{"formula": "trigonal In4Al2N3As3", "sg": "P3m1", "xc": "rSCAN", "density of states within about 0.4 eV of the Fermi level [states/eV per atom]": 0.109}
{"formula": "monoclinic ScNb2O6", "sg": "P2_1", "case": "+2% [100] uniaxial strain", "xc": "SOGGA", "density of states within about 0.4 eV of the Fermi level [states/eV per atom]": 0.405}
{"formula": "hexagonal Nb3AlN2", "sg": "P6_3/mmc", "case": "biaxial ε∥ = -3%, (0001) plane", "xc": "HISS", "density of states within about 0.4 eV of the Fermi level [states/eV per atom]": 0.429, "energy relative to the unstrained cell [meV/atom]": 5.225, "mean in-plane stress, positive in tension [GPa]": -0.955}
{"formula": "NpSi3", "sg": "P4/mmm", "xc": "PBEsol+SOC", "density of states within about 0.4 eV of the Fermi level [states/eV per atom]": 0.982, "largest spin moment on one atom [μB]": 1.248, "largest orbital moment on one atom, in size [μB]": 1.046}
{"formula": "trigonal Ta2WVTe8", "sg": "P3m1", "xc": "GAM", "remark": "doubtful", "density of states within about 0.4 eV of the Fermi level [states/eV per atom]": 0.547}
{"formula": "Co3Pt4Cu5", "sg": "P3m1", "case": "+1.5% uniaxial strain along [11-20]", "xc": "HSE06", "density of states within about 0.4 eV of the Fermi level [states/eV per atom]": 0.339, "spin polarisation near the Fermi level [%]": -6.73, "largest spin moment on one atom [μB]": 2.348}
{"formula": "cubic CaRhAs", "sg": "P2_13", "case": "under an applied pressure of 6 GPa", "xc": "r²SCAN", "density of states within about 0.4 eV of the Fermi level [states/eV per atom]": 0.301}
{"formula": "orthorhombic WV3O8", "sg": "Cmmm", "case": "+2% biaxial strain in (001), no Poisson relaxation", "xc": "PBEsol", "density of states within about 0.4 eV of the Fermi level [states/eV per atom]": 0.500, "spin polarisation near the Fermi level [%]": 58.54, "largest spin moment on one atom [μB]": 1.418, "energy relative to the unstrained cell [meV/atom]": 12.87, "mean in-plane stress, positive in tension [GPa]": 10.13}
{"formula": "BaMn2As2O", "sg": "P4/mmm", "case": "spins parallel", "xc": "LDA", "density of states within about 0.4 eV of the Fermi level [states/eV per atom]": 0.625, "spin polarisation near the Fermi level [%]": -28.54, "largest spin moment on one atom [μB]": 2.980}
{"formula": "Hf3Pt4Ge4", "sg": "Immm", "xc": "PBEsol", "density of states within about 0.4 eV of the Fermi level [states/eV per atom]": 0.320}
{"formula": "PtMn", "sg": "P4/mmm", "case": "+2.25% uniaxial strain along [100]", "experiment": "unstrained PtMn (P4/mmm): ordered moment = 4.3 μB (for Mn, atomically ordered)", "xc": "MS-PBEl", "remark": "doubtful: the run may have ended in a false, metastable or unconverged electronic or spin state", "density of states within about 0.4 eV of the Fermi level [states/eV per atom]": 0.416, "largest spin moment on one atom [μB]": 3.834}
{"formula": "tetragonal Ba3V2O7", "sg": "I4/mmm", "xc": "PBEsol", "density of states within about 0.4 eV of the Fermi level [states/eV per atom]": 0.343, "spin polarisation near the Fermi level [%]": 10.05, "largest spin moment on one atom [μB]": 0.225}